Computed values

Within HSE, Ga on As's site next to N on As's site in zinc-blende GaAs [F-43m] (charge -1, spin 1/2, about C1 symmetry, nucleus: As with 4 Ga at 2.45 to 2.50 Å, 4.0 Å from the atom with the most spin) is found to have a ⁷⁵As nuclear quadrupole coupling constant of -15.6 MHz, a ηQ of 0.76, a N↑ − N↓ in the atom's Voronoi cell of 0.051 electrons, a site-projected net spin of s character (PAW sphere) of 0.003 electrons and an integrated p spin density inside the atomic PAW sphere of 0.027 electrons.